Calculated properties

WNbVSi6 (P2), -2.4% uniaxial strain along [001] by DFT-PBE -> first-shell Nb bond distance (max.) 2.705 angstrom, mean ε_trans 0.434 %
ordered Ta1.5Nb1.5Sn (Pmm2), +1% uniaxial strain along [100] by DFT-PBEsol -> first-shell Nb bond distance (max.) 3.265 angstrom, mean ε_trans -0.304 %
Nb5Ti3N8 (P2/m), -3% uniaxial strain along [010] by DFT-PBEsol -> first-shell Nb bond distance (max.) 2.212 angstrom, mean ε_trans 0.992 %
TaNbO4 (Pmmm), +1% uniaxial strain along [010] by DFT (r2SCAN) -> first-shell Nb bond distance (max.) 2.095 angstrom, mean ε_trans -0.210 %